- LaYSc8Ni10 (I4/mmm): SOGGA density of states within about 0.4 eV of the Fermi level 0.716 states/eV per atom
- Pt5Cu7 (C2/m), (010) surface, 12.1 Å film: r²SCAN density of states within about 0.2 eV of the Fermi level 0.590 states/eV per atom
- Y3Pd2 (R-3), neutral Pd interstitial, 30-atom cell: r²SCAN density of states within about 0.4 eV of the Fermi level 0.859 states/eV per atom
- Se₈Te₃O (#5): rev-vdW-DF2 formation energy -0.01 eV/atom